bare amorphous HfO2, HfCl4 adsorbed on a full inhibitor layer of aniline (bound by aniline → C6H6N* + H*; 1.7 per nm²), 1.19 nm² cell by HSE06-D3(BJ)//r2SCAN+rVV10 (remark: not checked against measurements; one patch of a glass that a learned potential made) → adsorption energy for molecular (undissociated) adsorption, negative if favorable -2.65 eV